Simulation summary

crystal & symmetry & case & method & scalar surface stress ½ Tr f (positive if tensile) [N/m] \\
\hline
C14H8AgN5(11-1) & No. 15 & terminated by 2 H, with 2 C beneath & r²SCAN+rVV10 & 0.2 \\